[DD-PBE0 on HSE06 geometries] monoclinic ZrO2 (space group P21/c), C on O's site next to La on Zr's site, charge 0, spin 1/2, on the O site with 4 Zr at a mean 2.21 Å, about C1 symmetry: total net spin on carbon atoms = 0.58 electrons, total net spin on lanthanum atoms = 0.03 electrons, total net spin on oxygen atoms = 0.31 electrons, total net spin on zirconium atoms = 0.09 electrons
[HSE06] β-gallium oxide (space group C2/m), Al_{Ga}–Fe_{Ga} complex, charge +1, spin 2, on the Ga site with 6 O at a mean 2.00 Å and the Ga site with 6 O at a mean 2.00 Å, about C1 symmetry, nucleus: Fe with 6 O at 1.86 to 2.18 Å, part of the defect and with the most spin (remark: the ground state is unsure): net spin within the atom's Voronoi cell = 3.645 electrons, s-orbital spin population in the atom's PAW sphere = 0.018 electrons, PAW-sphere p spin population of the atom = 0.028 electrons, atomic d spin population ρ_d (PAW sphere) = 3.573 electrons
[ωB97X-D3(BJ)] Al(CH3)2Cl···CH3C(O)OH reactant complex on the gas-phase protonolysis pathway to Al(CH3C(O)O)(CH3)2 + HCl, singlet state: r(Al–Cl) of the scissile bond = 2.22 Å, Al–Cl Mayer BO (bond cleaved in the reaction) = 0.83, r(H–O) of the scissile bond = 1.01 Å, H–O Mayer BO (bond cleaved in the reaction) = 0.84, d(Al–O) for the bond formed by the reaction = 1.92 Å, aluminum-oxygen bond order from Mayer analysis for the bond that the reaction forms = 0.53
[r²SCAN ΔSCF on r²SCAN+rVV10 geometries] dried amorphous SiO2, with strained, exposed Si and 1.4 free OH per nm², Si atom (bonded to 3 O and C) of intact adsorbed (3-aminopropyl)triethoxysilane, coverage 0.69 per nm² (remark: not checked against measurements; one small patch, and a learned potential made the glass; the surface is metastable, as it has a lower form): core-level Si 2p3/2 binding-energy shift (relative to Si bonded to 3 O and C in gaseous APTES) = 0.94 eV, initial-state part of the Si 2p3/2 shift (relative to Si bonded to 3 O and C in gaseous APTES) = 1.56 eV, final-state (screening) part of the Si 2p3/2 shift (relative to Si bonded to 3 O and C in gaseous APTES) = -0.62 eV
[HISS] interstitial O in amorphous Ga-Zn oxide (Ga:Zn = 1:2), at a site where it rests at charge 0 as a peroxide ion, with O bonded to Ga at 1.86 Å, Zn at 2.09 Å, and O bonded to Zn at 1.91 Å, Zn at 2.12 Å (remark: a learned potential made the glass; not checked against measurements, and a related check on crystals missed; a single hole may be bound too weakly; one site in one model; includes a lasting rearrangement of the glass; a lower form of another sort isn't counted): effective U of the defect = -0.69 eV
[LAK on r²SCAN geometries] amorphous In-Zn mixed oxide with a molar In-to-Zn ratio of 1:5, O atom (bonded to 4 Zn; 3.36 Å from the defect) at interstitial H (charge +1; as a hydroxyl; nearest metals Zn at 2.3 Å, Zn at 2.4 Å, Zn at 2.5 Å, Zn at 2.6 Å and Zn at 3.1 Å) (remark: such values missed their lab check; a learned potential made the glass; the sign means little, as η is near 1): ¹⁷O C_Q = -1.97 MHz
[transition-state theory on r²SCAN+rVV10] hydroxylated bixbyite In2O3(111), with 3.4 bridging OH per nm², reaction O-SnMe(NMe2)2* + H2O → O-SnMe(NMe2)(OH)* + HNMe2 (co-reactant's ligand exchange; following O-H* + SnMe(NMe2)3 → O-SnMe(NMe2)2* + HNMe2; the grafted Sn is bonded to one O of the surface), 1.78 nm² cell (remark: this method missed its lab check on barriers; the barrier may be largely the molecule's release from another site): base-10 logarithm of the rate constant (s⁻¹) at 400 °C, with the adsorbed state as the initial state = 8.9
[r²SCAN ΔSCF on HSE06 geometries] amorphous Al2O3 film on amorphous In3GaZn2O8, In atom (bonded to 5 O at 2.06 to 2.31 Å and 1 F at 2.27 Å; bonded to the added F; 6.6 Å into the amorphous In3GaZn2O8 from the other interface) at an O vacancy with added 2 F (charge 0; 6.6 Å into the amorphous In3GaZn2O8 from the interface) in a stack (remark: atoms' shifts narrowly missed their lab check; one small model of the interface; includes a wider rearrangement of the stack): In 3d binding energy shift with respect to the same atom without the defect = 0.41 eV
[harmonic transition-state theory on RPBE//rev-vdW-DF2] reaction Rh(EtCp)(cod)* → Rh(cyclo[CCH2CH2CHCHCH2CH2CH])(EtCp)* + H* on Rh(211) precovered with 7.9 O per nm², 1.78 nm² cell, cod: 1,5-cyclooctadiene (remark: the layer rearranges into a higher form than its reference, and a lower one may exist; may be too fast, as any rise to the separated fragments isn't counted): decadic logarithm of the reactive sticking coefficient at 300 °C in the absence of blocking by the layer = -25.9
[r2SCAN] amorphous Ga-Zn mixed oxide with a molar Ga-to-Zn ratio of 5:1, O atom (bonded to 3 Ga and 1 Zn; 3.32 Å from the defect) at interstitial H (charge -1; as a hydroxyl; nearest metals Ga at 2.4 Å, Zn at 2.5 Å, Zn at 2.5 Å, Ga at 2.6 Å and Ga at 2.7 Å) (remark: not checked against measurements; a learned potential made the glass; metals trap two of the electrons; includes a lasting rearrangement of the glass; without the cell's charged background, about 0.2 eV higher per unit of positive charge; with the core hole its sign may differ): initial-state O 1s binding energy relative to the average for oxygen in the defect-free film = 0.43 eV, O 1s binding energy shift without final-state effects, relative to the same atom in the absence of the defect = 0.46 eV
[r²SCAN+rVV10//rev-vdW-DF2] reaction Ru(acac)* → Ru* + acac* on Al/Ru-terminated RuAl(110), acac: acetylacetonate (remark: this method puts whole depositions too far uphill; the slab's lower magnetic state isn't used): reaction energy with each species adsorbed separately = -0.04 eV
[HSE06 on r²SCAN geometries] bulk GaSb (F-43m) in which Ge substitutes for 6.25% of the Ga (N_Ge = 1.1×10²¹ cm⁻³), ordered doping with neutral centers, lattice parameters constrained to undoped r2SCAN+rVV10 values, excluding spin-orbit coupling (remark: this method missed its lab check; the sampled k-points may miss some valleys): blue shift of the absorption edge of the undoped host at the same electron concentration in jellium = 0.650 eV, optical effective mass of the undoped host with the same number of electrons added in a jellium background = 0.201 mₑ, bare free-carrier plasmon energy of the impurity-free host with the same number of added electrons in jellium = 2.75 eV
[HSE06 (relaxed in HSE06) + transition-state theory with r²SCAN prefactors] a-In-Si-Zn-O (In:Si:Zn = 3:1:2) containing an H_i defect, N = 145 atoms, sample 5 (remark: a learned potential made the glass; the activation energy is too high, to judge by measurements on In-Ga-Zn oxides; the highest saddle's energy is only estimated): E_a(D) of the defect (q = +1, 100–400 °C) = 1.16 eV, log10 of the frequency factor D_0 for diffusion in cm²/s, charge +1, 100–400 °C = -1.5
[r2SCAN] amorphous In-Ga mixed oxide with a molar In-to-Ga ratio of 1:1, O atom (bonded to 2 In and 1 Ga at 1.91 to 2.19 Å), defect-free, melt-quenched sample 6 (remark: such values missed their lab check; a learned potential made the glass): ¹⁷O C_Q = 3.29 MHz, asymmetry η_Q of the quadrupole coupling tensor = 0.27
[HSE06] amorphous HfO2 film on amorphous InGaZn4O7, O atom (bonded to 1 H at 1.00 Å and 2 Hf at 2.07 to 2.21 Å; bonded to the added H; 2.2 Å into the amorphous HfO2 from the interface) at an O vacancy with added 2 H (charge +4; 1.8 Å into the amorphous HfO2 from the interface) in a stack (remark: one small model of the interface; includes a wider rearrangement of the stack; the passivant doesn't stay bonded at the defect): ground-state IAO charge of O = -0.79 e
[HSE06] amorphous SiO2 film on amorphous InGaZnO4, In atom (bonded to 4 O at 2.12 to 2.16 Å and 1 S at 2.48 Å; bonded to the added S; 0.8 Å into the amorphous InGaZnO4 from the interface) at an O vacancy with added S (charge 0; 1.5 Å into the amorphous InGaZnO4 from the interface) in a stack (remark: one small model of the interface): ground-state IAO charge of In = 1.13 e
[HSE06 on r²SCAN geometries] silicon (space group Fd-3m), Si-site Tl at a full 60° dislocation, Burgers vector 1/2⟨110⟩, line along ⟨110⟩, glide plane (111), core structure: glide set, with a 5/7 ring and its core atoms paired along the line, one defect per 15.4 Å of line (remark: the same calculation in r2SCAN missed its lab check): binding energy to the dislocation in charge state -1 (positive = attractive) = 1.28 eV
[RPBE//r²SCAN+rVV10] 16.4 Br atoms nm⁻² on initially bare CoSi2(111) ending in a Si-Co-Si trilayer, reaction HBr(g) → Br(surface) + 1/2 H2(g), 1.10 nm² slab cell (remark: not checked against measurements; a rebuilt layer, which a real surface needn't reach; r2SCAN+rVV10's magnetism here may be an artefact): mean energy of reaction for building up this coverage from zero = -0.23 eV
[LAK ΔSCF on r²SCAN geometries] amorphous In-Ga-Zn oxide (In:Ga:Zn = 1:1:2), O atom (of a hydroxyl; neighbours Zn at 2.01 Å (which has 4 O), Zn at 2.02 Å (4 O), Zn at 2.03 Å (3 O); H at 0.987 Å; 0.99 Å from the defect) at interstitial H (charge -1; as a hydroxyl; nearest metals Zn at 2.4 Å, Zn at 2.4 Å, Zn at 2.5 Å, Zn at 2.8 Å and In at 2.9 Å) (remark: a learned potential made the glass; it may ionize in a larger cell; metals trap two of the electrons, and in HSE06 such forms are almost never as stable as charge +1; includes a lasting rearrangement of the glass; without the cell's charged background, about 0.2 eV higher per unit of positive charge): O 1s BE shift vs. mean O BE of the defect-free film = 1.70 eV
[optB88-vdW//rev-vdW-DF2] reaction TaCp2N* → TaCp2* + N* on N-terminated ε-TaN(10-11) (remark: this method puts whole depositions too far uphill; an adsorbate's ring lies on the surface, and has nearly left its metal): reaction energy with each species adsorbed separately = 0.16 eV
[RPBE ΔSCF on r²SCAN+rVV10 geometries] 0.25 ML O(fcc)/Pt(111)-(2×2), C atom (in C5H5; bonded to H and 2 C; one of 2 alike) of the adsorbed product of the step RuCp2 → Ru(C5H5)* + C5H5*, θ = 0.94 nm⁻² (remark: not checked against measurements; the program warned about the relaxation's electronic state; the product may have lower forms): C 1s CLS (reference: C bonded to H, 2 C and Ru in RuCp2 gas, adsorbate-free surface WF added) = -0.98 eV
[BEEF-vdW on rev-vdW-DF2 geometries] bare GaN(10-10), ordered monolayer of the alcohol C10H5F17O (R-OH → RO* + H*, R = 1H,1H,2H,2H-perfluorodecyl, H* on a surface anion), 3.04 molecules per nm², 1 per cell (remark: not checked against measurements): energy of reaction per attached molecule starting from the unfunctionalised substrate and the gas (negative if downhill) = -3.18 eV
[r²SCAN+rVV10] polar orthorhombic (Pca21) Hf0.5Zr0.5O2 with Ti on 12.5% of the cation sites, (001) film at -2% biaxial strain, one quasi-random Hf14Zr14Ti4O64 cell: ECN(Ti) = 6.3, mean bond distance of Ti to its bonded neighbours = 2.017 Å, ECN(Hf) = 6.8, mean bond distance of Hf to its bonded neighbours = 2.113 Å, ECN(Zr) = 6.8, mean bond distance of Zr to its bonded neighbours = 2.125 Å
[PBEsol] defective BaZrO3 in the perovskite structure with 1 O vacancy and 2 Zr-site In per 8 f.u., lowest-energy arrangement found, fully relaxed cell, space group Pmm2, pseudocubic a ≤ b ≤ c (remark: the same calculation in r2SCAN+rVV10 missed its lab check; the cell is polar, so this may be a frozen ferroelectric's response): frequency of the soft mode polarized along a = 110 cm^-1, b-axis soft-mode frequency = 95 cm^-1, soft-mode wavenumber along c = 99 cm^-1, soft-mode share of the a-axis lattice permittivity = 0.32, soft-mode fraction of the ionic dielectric tensor component ε_ion,bb = 0.36, fractional soft-mode contribution to ε_ion along c = 0.14